WIrRh2 [Amm2, orthorhombic], neutral Rh vacancy (site 3 of 3), supercell size: 32 atoms by HSE06 -> density of states within about 0.4 eV of the Fermi level 0.453 states/eV per atom
MgHf2C [R-3m, rhombohedral], N substituting for C, 1-in-13 replacement by r2SCAN+SOC -> density of states within about 0.4 eV of the Fermi level 0.428 states/eV per atom
YCu4As2 [P4_2/mnm, tetragonal] by r2SCAN -> density of states within about 0.4 eV of the Fermi level 0.246 states/eV per atom
Pt5AgZn4 [P4/mmm, tetragonal] by PBEsol -> density of states within about 0.4 eV of the Fermi level 0.273 states/eV per atom
VSn3SSe7 [Cm] by r2SCAN+D3(BJ) -> density of states within about 0.4 eV of the Fermi level 0.303 states/eV per atom, spin polarisation near the Fermi level 46.23 %, largest spin moment on one atom 1.331 μB
TiNi2Al5 [I4/mmm] by r2SCAN -> density of states within about 0.4 eV of the Fermi level 0.306 states/eV per atom
Ba2IrO4 [I4/mmm, tetragonal], Cd substituting for Ir, 1-in-5 replacement by HSEsol -> density of states within about 0.4 eV of the Fermi level 0.275 states/eV per atom
RuNbO4 [R-3m, rhombohedral], neutral Nb-on-Ru antisite, supercell size: 24 atoms by MS-B86bl -> density of states within about 0.4 eV of the Fermi level 0.713 states/eV per atom
HfZr3Sb2As2 [P3m1, trigonal], neutral Zr vacancy (site 3 of 3), supercell size: 32 atoms by HSE06 -> density of states within about 0.4 eV of the Fermi level 0.359 states/eV per atom
La3BiTe2 [C2/m, monoclinic] by HSE06 -> density of states within about 0.4 eV of the Fermi level 0.458 states/eV per atom
YRuSi [P4/nmm] by r2SCAN -> density of states within about 0.4 eV of the Fermi level 0.590 states/eV per atom
Pt4Ag [R-3m, rhombohedral], neutral Pt vacancy (next to 3 Ag and 9 Pt), supercell size: 35 atoms by vdW-DF2 -> density of states within about 0.4 eV of the Fermi level 1.186 states/eV per atom
B20 PdAl, W substituting for Pd, 1-in-16 replacement by AM05 -> density of states within about 0.4 eV of the Fermi level 0.348 states/eV per atom
Ti6FeIn2 [P-62m, hexagonal], Hf substituting for Ti (13-fold site), 1-in-18 replacement by r2SCAN-L -> density of states within about 0.4 eV of the Fermi level 1.185 states/eV per atom
Pt2Pd9Cu [P4/mmm, tetragonal], Cd substituting for Pd (site 4 of 4), 11.1% Cd doping by r2SCAN -> density of states within about 0.4 eV of the Fermi level 1.179 states/eV per atom
YScSb2 [R-3m, rhombohedral], Lu substituting for Y, 1-in-7 replacement by MS1 -> density of states within about 0.4 eV of the Fermi level 0.157 states/eV per atom